DFT results

We ran PBEsol ΔSCF on r2SCAN+rVV10 geometries on an F atom (bonded to 3 Mo of the surface) of reacted SF6 (split into F3S (on O) and 3 × F (on Mo)) on Mo(110)-(2×1)-O (θ = 1/2, 3-fold hollow sites) (coverage 0.89 × 10¹⁴ cm⁻²) (remark: not checked against measurements; other products may be lower) and found that its F 1s CLS vs. S-bonded F in gas-phase SF6 (WF of the adsorbate-free surface added) is -5.03 eV.
We ran RPBE//rev-vdW-DF2 on C2H4* → 2 CH2* on Rh(111) and found that its activation energy from the adsorbed reactant is 1.39 eV and its apparent activation energy relative to the gas-phase reactant is 0.88 eV.
When the gas-phase reaction Al(OtBu)3 → Al(OtBu)2 + OtBu is calculated with CCSD(T)//PBE0-D3(BJ) (remark: not checked against measurements), the bond dissociation enthalpy at 298 K is 498.8 kJ mol⁻¹.
When the reaction Zr(CF3COO)2* + F* + CF3COOH(g) → Zr(CF3COO)3* + HF(g) at a top Zr atom (originally bonded to 6 F) on β-ZrF4(100) (1.54 nm² cell) is calculated with r2SCAN+rVV10 (remark: not checked against measurements), the reaction energy of the ligand uptake step is -0.30 eV.
We ran r2SCAN-D4//ωB97X-D3(BJ) on the gas-phase dissociative ionization e⁻ + SnH2(OH) → SnH(OH) + H⁺ + 2 e⁻ (remark: not checked against measurements) and found that its thermodynamic threshold energy at 0 K is 15.22 eV.
When the reaction H2* + Br* → HBr* + H* on Si-terminated C54-TiSi2(111) is calculated with optB88-vdW//rev-vdW-DF2 (remark: not checked against measurements), the reaction energy relative to isolated adsorbed species, without coadsorbate interactions is 0.74 eV.
When an isolated neutral Li–Pd atom pair (lowest-energy state found, classical scattering from the repulsive branch, as a function of c.m. collision energy) is calculated with scalar-relativistic r2SCAN (remark: not checked against measurements), the transport cross section at 100 eV is 1.91 Å², the transport cross section at 300 eV is 1.02 Å², the transport cross section at 1000 eV is 0.449 Å² and the transport cross section at 3000 eV is 0.179 Å².
When the reaction CH(CH3)2* → H* + C3H6(g) (β-hydride elimination; the group's β H atom goes to a surface Ge atom that is two bonds from its site) at the two atoms of one dimer (Ge-CH(CH3)2 and Ge-H) on otherwise clean Si(001)-2×1, with its top layer of Ge (2.36 nm² cell) is calculated with transition-state theory on rev-vdW-DF2//r2SCAN+rVV10 (remark: not checked against measurements; a spin crossing wasn't calculated; a state with two lone dangling bonds may have a lower, spin-polarized form; the products lie above the transition state), the log₁₀(k/s⁻¹) for barrier crossing at 400 °C is 1.9, the log₁₀(k/s⁻¹) for barrier crossing at 600 °C is 4.5, the log₁₀(k/s⁻¹) for barrier crossing at 800 °C is 6.2 and the log₁₀(k/s⁻¹) for barrier crossing at 1000 °C is 7.3.
When P replacing O in corundum (Al2O3) (total spin moment of 0 μB in the +5 charge state and 1 μB in the +4 charge state) is calculated with HISS (remark: it has rearranged away from the named sites; an unsure charge correction; such values missed their lab check), the emission linewidth at 0 K for electron capture by the +5 charge state is 0.72 eV and the emission FWHM at 0 K for hole capture in charge state +4 is 0.77 eV.
We ran rev-vdW-DF2 on the band of the O-H stretch of hydrogen-bonded OH bonded to Si (one mode per cell) at the reacting site after the step O-HfCl3* + NH3 → O-HfCl2(NH2)* + HCl (earlier: HfCl4 binds at O-H and loses Cl as HCl) on hydroxylated (101) face of α-cristobalite SiO2 with 4.9 OH nm⁻² present as single silanols (1.6 nm² surface cell) (remark: not checked against measurements; the product may have lower forms) and found that its absolute IR intensity A per cell (E-field perpendicular to the surface) is 330 km/mol.
We ran r2SCAN-D4/SMD//B3LYP-D4 on the wet-etch step in which HF in water breaks the Si-O bond of the SiO2 cluster model Si(OSiH3)3-OSiH3 (3 additional explicit water molecules, 1 M etchant, associative mechanism) (remark: this method missed its lab check; in ωB97M-V/SMD it lies below a neighboring minimum, so is no barrier from that side) and found that its Gibbs free energy of the second transition state (H transfer) relative to the separated reactants at 25 °C is 45.9 kJ mol⁻¹ and its Gibbs free energy of TS3 (Si-O bond cleavage) relative to the separated reactants at 25 °C is 53.5 kJ mol⁻¹.
We ran r2SCAN on O_i in a melt-quenched a-InGaZnO4 model, dT/dt = -270 K/ps during the quench (charge -2, as an oxide ion, with O bonded to Zn at 2.11 Å, In at 2.11 Å, In at 2.15 Å, In at 2.30 Å) (remark: a learned potential made the glass) and found that its highest harmonic vibrational frequency of the defect atoms (host fixed) is 531 cm⁻¹ and its Bader charge q_Bader of that O is -1.31 e.
When N-doped monoclinic ZrO2 (P21/c) with N on 3.12% of anion sites and charge-compensating vacancies on 1.56% of O sites (Zr32O61N2 cell, energetically most favorable orientation of this phase when held to the polar phase's (111) plane at 0% equibiaxial strain) is calculated with r2SCAN+rVV10 (remark: the monoclinic phase is strongly distorted), the Bader charge of Zr (average) is 2.67 e, the Bader charge of N (average) is -1.71 e and the Bader charge of O (average) is -1.35 e.
When Ag on Ti's site in rutile TiO2 [P42/mnm] is calculated with HSE06 (remark: less sure for a partly filled d or f shell; the host's gap is unsure), the E(-1/-2) - E_VBM is 1.22 eV, the E_CBM - E(-1/-2) is 2.19 eV, the E(-2/-3) - E_VBM is 1.82 eV and the E_CBM - E(-2/-3) is 1.58 eV.
We ran PBEsol + Landauer transport on fcc-Cu(111)/rs-TiC(001)/fcc-Cu(111) with a 4-atomic-layer TiC film (bottom layer first, near-coincidence cell with 5, 3 and 5 surface unit cells, strain no more than 1.8%, twist angles between neighbouring crystals' close-packed directions θ_1 = 14°, θ_2 = 14°, parallel lead orientations (no twin)) (remark: the same calculation in r2SCAN missed its lab check on sharp joins of pure metals; an idealized interface) and found that its ASR (area-specific resistance) is 7.67 fΩ m², its average reflection probability R is 89.5 % and its Landauer conductance divided by cross-sectional area is 0.1168 ×10¹⁵ S/m².
When the Ni interstitial in 4H-SiC [P6_3mc] is calculated with r2SCAN, the net atomic charge of Ni from Bader analysis, defect charge state +2 is 0.52 e, the net atomic charge of Ni from Bader analysis, defect charge state +1 is 0.13 e and the net atomic charge of Ni from Bader analysis, defect charge state 0 is -0.08 e.